O5Si2Zn [Pc, monoclinic] by r2SCAN → volume per atom 13.4 Å3/atom